Computed values

Compound  System  Theory  Remark  Result
low-cristobalite SiO<sub>2</sub> (101) facet terminated by single silanols at 4.9/nm²  surface O atom (bonded to H and Si, and to Hf of the adsorbate; level with the adsorbate-free surface's top heavy atom) beside the adsorbed product of the step O-Hf(OEt)3* + H2O → O-Hf(OH)(OEt)2* + EtOH (earlier: Hf(OEt)4 monomer binds at O-H and loses OEt as EtOH), adsorbate coverage of 0.61 per nm²  PBEsol ΔSCF on r²SCAN+rVV10 geometries  its lab check passed, but had no case like this; the product may have lower forms  O 1s BE (vs. E<sub>vac</sub> of the adsorbate-free surface, one-point calibration to experiment) 539.36 eV; O 1s core-level shift with respect to the substrate line 1.42 eV
hydroxylated α-Al<sub>2</sub>O<sub>3</sub>(0001) (15.3 bridging OH/nm²)  surface O atom (bonded to H and Al, and to B of the adsorbate; donating 2 H bonds to O; 0.3 Å above the adsorbate-free surface's top heavy atom) beside intact adsorbed BMe3, adsorbate coverage of 0.73 per nm²  r²SCAN ΔSCF on r²SCAN+rVV10 geometries  its lab check passed, but had no case like this  O 1s BE (vs. E<sub>vac</sub> of the adsorbate-free surface, one-point calibration to experiment) 536.10 eV; O 1s core-level shift with respect to the substrate line 1.86 eV; O 1s BE shift from the substrate line (initial-state part only) 1.54 eV; relaxation contribution to the O 1s chemical shift with respect to the substrate peak 0.32 eV
fluorinated monoclinic HfO<sub>2</sub>(-111) surface (18.3 F/nm²)  surface O atom (bonded to 3 Hf; 4.7 Å below the adsorbate-free surface's top heavy atom; one of 3 alike) beside intact adsorbed acetylacetone (enol), adsorbate coverage of 0.76 per nm²  r²SCAN ΔSCF on r²SCAN+rVV10 geometries  its lab check passed, but had no case like this; the surface is metastable, as it has a lower form; a bond of the surface opens  O 1s BE (vs. E<sub>vac</sub> of the adsorbate-free surface, one-point calibration to experiment) 537.37 eV; O 1s core-level shift with respect to the substrate line -0.47 eV; O 1s BE shift from the substrate line (initial-state part only) -0.35 eV; relaxation contribution to the O 1s chemical shift with respect to the substrate peak -0.12 eV